| Compound | Symmetry | Theory | in-plane ρλ product [10⁻¹⁶ Ω m²] | out-of-plane (c-axis) ρλ product [10⁻¹⁶ Ω m²] |
|---|---|---|---|---|
| tetragonal Au2PtZn | P4mm | r2SCAN | 10.39 | 9.805 |